Simulation summary

| Compound | Symmetry | System | Theory | Remark | Result |
|---|---|---|---|---|---|
| missing oxygen atom in amorphous In-Ga-Zn oxide with In, Ga and Zn in the atomic ratio 4:2:3 | - | average over samples | HISS + transition-state theory with r2SCAN prefactors | a learned potential made the glass; not checked against measurements | Arrhenius activation energy of the defect diffusivity (q = +2, 100–400 °C) 1.57 eV |
| titanium trialuminide | I4/mmm | free-standing 1.07 nm thick (001) film, D022 structure, 5 atomic layers, both faces Al-terminated, 300 K, current along [110] | RPBE on rescaled r2SCAN geometries | not checked against measurements | width-normalised Sharvin conductance GSh/W 5.62 G₀/nm; area-specific ballistic conductance G_bal/A 0.402 ×10¹⁵ S/m²; conductance per unit cross section relative to bulk in the ballistic limit 0.839; bulk-normalized conductivity (CRTA, same τ as bulk) 0.569 |
| the reaction CH3CCHCCH2* → CH2CCHCCH2* + H* on Al-terminated RuAl(100) | - | - | harmonic transition-state theory on optB88-vdW//rev-vdW-DF2 | the same calculation in rev-vdW-DF2 missed its lab check on barriers | log10 of the forward rate constant in s⁻¹ at 200 °C -1.0; log10 of the forward rate constant in s⁻¹ at 300 °C 1.3; log10 of the forward rate constant in s⁻¹ at 400 °C 2.9; log10 kb (s⁻¹ per site, unit coverages) at 300 °C 5.6 |
| SiCl4 adsorbed on Si(100)-(2×1), with one Cl on each dimer atom | - | coverage 0.85 per nm², intact | r2SCAN+rVV10 | not checked against measurements | adsorption energy, defined as E(adsorbate/surface) − E(surface) − E(free adsorbate) -0.28 eV |
| gas-phase abstraction Co(tmeda)Cl2 + H → Co(CH3N(CH3)CH2CHN(CH3)CH3)Cl2 + H2 | - | tmeda: tetramethylethylenediamine | transition-state theory with Eckart tunneling on ωB97M-V//ωB97X-D3(BJ) | not checked against measurements; spin-contaminated; part of the path wasn't followed, so the barrier may be higher | log10 of the fraction of collisions leading to reaction at 100 °C (high-pressure limit) -8.1; log10 of the fraction of collisions leading to reaction at 200 °C (high-pressure limit) -6.9; log10 of the fraction of collisions leading to reaction at 300 °C (high-pressure limit) -6.1; log10 of the fraction of collisions leading to reaction at 400 °C (high-pressure limit) -5.5 |
| pair of neutral Y and Xe atoms in vacuum | - | interaction energy as a fraction of the bare internuclear repulsion, lowest state identified | scalar-relativistic r2SCAN | not checked against measurements | screening function Φ(R = 0.35 Å) 0.0951; screening function Φ(R = 0.4 Å) 0.0745; screening function Φ(R = 0.45 Å) 0.0600; screening function Φ(R = 0.5 Å) 0.0496; screening function Φ(R = 0.6 Å) 0.0346; screening function Φ(R = 0.7 Å) 0.0239 |
| CH3C(CH)OH* dissociation to CH2C(CH)OH* + H* at the (10-15) surface of ruthenium | - | - | optB88-vdW//rev-vdW-DF2 | not checked against measurements | ΔE of reaction with adsorbates at infinite separation -0.19 eV |
| tantalum trialuminide | I4/mmm | slip by [100] on (010), interplanar spacing 1.92 Å at the slip plane | RPBE on r2SCAN geometries | not checked against measurements | unstable SFE with out-of-plane relaxation only 1947 mJ/m² |